Task: estimate the RPBE result for intermetallic CuIn4 (space group I4/mmm, tetragonal) (remark: doubtful: it includes the strain energy of another functional's geometry).
Answer: formation energy 0.1 eV per atom